DFT results

When V5Cu in Cmmm is calculated with PET-MAD-S 1.6 (machine-learned potential), the shear modulus (Hill average) is 45.05 GPa, the Young's modulus (Hill average) is 123.7 GPa, the Poisson's ratio (Hill average) is 0.372, the longitudinal speed of sound in a polycrystal is 5.703 km/s, the transverse speed of sound in a polycrystal is 2.572 km/s and the elastic Debye temperature is 367.9 K.